Formula & System & Theory & Remark & Result \\
\hline
a-SiO$_{2}$ slab with 4.1 surface OH per nm² & reaction O-H* + SiCl4 → O-SiCl3* + HCl, 1.45 nm² periodic slab model & r2SCAN+rVV10 & one patch of a glass that a learned potential made; the slab has a lower form & H–Cl separation at the saddle point for the bond that forms 2.43 Å; Si–O separation at the saddle point for the bond that forms 1.89 Å; H–O separation at the saddle point for the bond that forms 1.42 Å; O-H interatomic distance at the TS geometry (shorter of two bonds broken in the reaction) 0.98 Å; longer of the two scissile O–H bond lengths in the TS geometry 1.05 Å; Si–Cl separation at the saddle point for the bond that breaks 2.26 Å \\
Cu$_{2}$O(100) model of the Cu native oxide, with 5.6 bridging OH sites per nm² & reaction O-H* + TiCl4 → O-TiCl3* + HCl, 1.43 nm² periodic slab model & r2SCAN+rVV10 & - & H–Cl separation at the saddle point for the bond that forms 1.72 Å; Ti–O separation at the saddle point for the bond that forms 1.89 Å; O–H separation at the saddle point for the bond that breaks 1.08 Å; Ti–Cl separation at the saddle point for the bond that breaks 3.14 Å; lower limit on the imaginary-mode wavenumber at the TS 76 cm⁻¹ \\
anatase TiO$_{2}$(001) surface hydroxylated with 4.7 singly coordinated (terminal) OH per nm² & reaction (O)2TiCl2* + H2O → (O)2TiCl(OH)* + HCl (co-reactant's ligand exchange; following O-H* + TiCl4 → O-TiCl3* + HCl and then O-H* + O-TiCl3* → (O)2TiCl2* + HCl; the grafted Ti is bonded to two O of the surface), 1.28 nm² simulation cell & r2SCAN+rVV10 & - & TS distance between the H and Cl atoms that become bonded 1.71 Å; TS distance between the Ti and O atoms that become bonded 1.93 Å; transition-state interatomic distance of the O–H bond broken in the reaction 1.09 Å; transition-state interatomic distance of the Ti–Cl bond broken in the reaction 3.55 Å; lower bound on ν‡ (imaginary mode, absolute value) 55 cm⁻¹ \\
a-Al$_{2}$O$_{3}$ slab with 7.2 surface OH per nm² & reaction O-H* + GaCl3 → O-GaCl2* + HCl, 1.11 nm² periodic slab model & r2SCAN+rVV10 & one patch of a glass that a learned potential made; other bonds change too; the saddle covers only part of the step; the slab has a lower form & H–Cl separation at the saddle point for the bond that forms 1.85 Å; Ga–O separation at the saddle point for the bond that forms 1.97 Å; O–H separation at the saddle point for the bond that breaks 1.03 Å; Ga–Cl separation at the saddle point for the bond that breaks 2.84 Å; lower limit on the imaginary-mode wavenumber at the TS 98 cm⁻¹ \\
Cl-covered Si(001)-2×1 & reaction H(g) + Cl* → HCl(g) (abstraction by a radical) at a surface Ge atom next to Ge, 2.36 nm² simulation cell & r2SCAN+rVV10 & - & TS distance between the H and Cl atoms that become bonded 1.94 Å; transition-state interatomic distance of the Ge–Cl bond broken in the reaction 2.22 Å; lower bound on ν‡ (imaginary mode, absolute value) 428 cm⁻¹ \\
zinc-blende ZnS(110), with one H2S for each top Zn, a third of them split into SH and H & reaction S-H* + MoO2Cl2 → S-MoO2Cl* + HCl (first ligand exchange), 1.22 nm² simulation cell & r2SCAN+rVV10 & the reference surface relaxed to a lower form & TS distance between the H and Cl atoms that become bonded 1.58 Å; TS distance between the Mo and S atoms that become bonded 2.38 Å; transition-state interatomic distance of the S–H bond broken in the reaction 1.59 Å; transition-state interatomic distance of the Mo–Cl bond broken in the reaction 2.79 Å; lower bound on ν‡ (imaginary mode, absolute value) 433 cm⁻¹ \\
amorphous HfO2 with 6.7 OH per nm² & reaction O-H* + MoCl5 → O-MoCl4* + HCl, 1.19 nm² cell & r2SCAN+rVV10 & one patch of a glass that a learned potential made; the saddle may be that of another motion & H–Cl separation at the saddle point for the bond that forms 1.29 Å; Mo–O separation at the saddle point for the bond that forms 1.71 Å; O–H separation at the saddle point for the bond that breaks 2.71 Å; lower limit on the imaginary-mode wavenumber at the TS 203 cm⁻¹ \\
a-InGaZnO$_{4}$ slab with 6.9 surface OH per nm² & reaction O-H* + HfCl4 → O-HfCl3* + HCl, 1.16 nm² periodic slab model & r2SCAN+rVV10 & one patch of a glass that a learned potential made; the slab has a lower form & H–Cl separation at the saddle point for the bond that forms 1.61 Å; Hf–O separation at the saddle point for the bond that forms 1.96 Å; O–H separation at the saddle point for the bond that breaks 1.14 Å; Hf–Cl separation at the saddle point for the bond that breaks 3.69 Å; lower limit on the imaginary-mode wavenumber at the TS 49 cm⁻¹; ΔZPE‡ relative to the separated reactants -0.05 eV \\
Si(100)-(2×1) fully terminated by H–Si–Si–OH dimers, all oriented the same way along the row & reaction O-H* + SiCl4 → O-SiCl3* + HCl (first ligand exchange), computational cell spanning 1.18 nm^2 & r2SCAN+rVV10 & - & saddle-point distance R(H···Cl) of the bond formed in the reaction 1.89 Å; saddle-point distance R(Si···O) of the bond formed in the reaction 1.74 Å; saddle-point distance R(O···H) of the bond broken in the reaction 1.01 Å; saddle-point distance R(Si···Cl) of the bond broken in the reaction 2.48 Å \\
4H-SiC(0001), with one OH on each top Si atom & reaction O-H* + MoOCl4 → O-MoOCl3* + HCl, 0.98 nm² cell & r2SCAN+rVV10 & on the hexagonally stacked one of this polytype's two terraces & H–Cl separation at the saddle point for the bond that forms 1.37 Å; Mo–O separation at the saddle point for the bond that forms 1.93 Å; O–H separation at the saddle point for the bond that breaks 1.50 Å; Mo–Cl separation at the saddle point for the bond that breaks 2.89 Å; lower limit on the imaginary-mode wavenumber at the TS 50 cm⁻¹; ΔZPE‡ relative to the separated reactants -0.10 eV \\
hydroxylated rutile SnO$_{2}$(110) with 4.7 terminal and 4.7 bridging OH groups per nm² & reaction O-H* + MoO2Cl2 → O-MoO2Cl* + HCl (first ligand exchange), 1.29 nm² simulation cell & r2SCAN+rVV10 & sensitive to the slab's thickness & TS distance between the H and Cl atoms that become bonded 1.32 Å; TS distance between the Mo and O atoms that become bonded 1.97 Å; transition-state interatomic distance of the O–H bond broken in the reaction 1.70 Å; transition-state interatomic distance of the Mo–Cl bond broken in the reaction 3.08 Å; lower bound on ν‡ (imaginary mode, absolute value) 799 cm⁻¹ \\
chlorine-covered germanium (111) surface & reaction H(g) + Cl* → HCl(g) (abstraction by a radical) at a surface Ge atom, 1.25 nm² simulation cell & r2SCAN+rVV10 & - & TS distance between the H and Cl atoms that become bonded 1.98 Å; transition-state interatomic distance of the Ge–Cl bond broken in the reaction 2.21 Å; lower bound on ν‡ (imaginary mode, absolute value) 415 cm⁻¹ \\
amorphous Ta2O5 with 4.7 OH per nm² & reaction O-H* + TiCl4 → O-TiCl3* + HCl (first ligand exchange), 1.27 nm² cell & r2SCAN+rVV10 & one patch of a glass that a learned potential made & TS distance between the H and Cl atoms that become bonded 1.68 Å; TS distance between the Ti and O atoms that become bonded 1.82 Å; transition-state interatomic distance of the O–H bond broken in the reaction 1.10 Å; transition-state interatomic distance of the Ti–Cl bond broken in the reaction 3.12 Å; lower bound on ν‡ (imaginary mode, absolute value) 101 cm⁻¹ \\
β-Si$_{3}$N$_{4}$(0001) surface terminated with 6.0 OH nm⁻² and 6.0 NH nm⁻² & reaction N-H* + HfCl4 → N-HfCl3* + HCl, 1.50 nm² periodic slab model & r2SCAN+rVV10 & other bonds change too; the slab has a lower form & H–Cl separation at the saddle point for the bond that forms 1.45 Å; Hf–N separation at the saddle point for the bond that forms 2.26 Å; N–H separation at the saddle point for the bond that breaks 1.57 Å; lower limit on the imaginary-mode wavenumber at the TS 438 cm⁻¹ \\